We ran DD-r2SCAN on a Cr(Hf) center in monoclinic hafnium(IV) oxide (space group #14) (charge-state-specific ground-state geometry) (remark: not checked against measurements) and found that its ε(-/2-) − Ev is 5.13 eV, its pressure coefficient of the (-1/-2) transition level relative to the valence band maximum is 38 meV/GPa and its pressure coefficient of the (-1/-2) transition level relative to the conduction band, as depth below the CBM is -30 meV/GPa.

We ran HSE on a Cu(Ga) center in β-gallium sesquioxide (6-fold O-coordinated Ga site, mean distance 2.00 Å, total magnetic moment 3 μB for q = +1 and 2 μB for q = 0) and found that its ε(+/0) − Ev is 0.32 eV and its donor ionization energy (+/0) is 3.88 eV.

When freestanding 1T-SnS2 monolayer with one Au adatom is calculated with HSE (remark: the defect holds the carrier little better than the perfect sheet does; such values missed their lab check), the ε(2+/+) − Ev is -0.62 eV, the Ec − ε(2+/+) is 3.14 eV and the vacuum-aligned ε(+2/+1) is -8.06 eV.

When bulk InAs (F-43m) in which 3.12% of the indium sites are occupied by magnesium (impurity density 5.6×10²⁰ cm⁻³) (periodic dopant array, charge state q = 0, cell fixed to the undoped r2SCAN+rVV10 lattice, no SOC) is calculated with r²SCAN (remark: not checked against measurements), the v_doped/v_undoped (band velocity at the Fermi surface, supercell folding corrected) is 0.97, the unfolded spectral weight at the Fermi wave vector kF is 99 %, the Mg contribution to the band at the Fermi level is 0.3 % and the fraction of the band on the replaced host atom prior to doping, at the Fermi surface is 0.8 %.